Simulation summary

1. monoclinic Zr₃Ti₄NbN₈ (Pm, no. 6): PBEsol N(E) within ~0.4 eV of E_F 0.397 states/eV per atom